Computed values

sapphire (aluminum(III) oxide), Si_Al–Si_Al pair, charge +1, spin 1/2, about C1 symmetry, nucleus: O with 1 Si at 1.70 Å and 2 Al at 1.85 to 1.96 Å, 2.45 Å from the atom with the most spin
functional: r²SCAN on HSE06 geometries
remark: this charge is never the stable one; the sign means little, as η is near 1
eQV_zz/h at the ¹⁷O nucleus: 4.01 MHz

hafnium(IV) oxide (No. 29), V_O–Si_Hf pair, charge +1, spin 1/2, on the O site with 4 Hf at a mean 2.18 Å, about C1 symmetry, nucleus: O with 4 Hf at 2.12 to 2.23 Å, 2.21 Å from the atom with the most spin
functional: r²SCAN on HSE06 geometries
remark: the electron may be partly the host's own
eQV_zz/h at the ¹⁷O nucleus: -1.36 MHz
Voronoi spin population of the atom: 0.059 electrons